When the product complex of the gas-phase silylation Co(acac)2 + SiH2Cl2 → Co(SiHCl2)(acac) + Hacac (quartet; Hacac: acetylacetone (enol), acac: acetylacetonate) is calculated with ωB97X-D3(BJ), the cobalt–oxygen distance for the bond that the reaction cleaves is 2.05 angstrom, the bond order (Mayer) of the Co–O bond broken on going from reactants to products is 0.30, the hydrogen–silicon distance for the bond that the reaction cleaves is 4.51 angstrom, the bond order (Mayer) of the H–Si bond broken on going from reactants to products is 0.00, the Co–Si separation for the bond created by the reaction is 2.40 angstrom and the Mayer bond index of the Co-Si bond that the reaction creates is 0.88.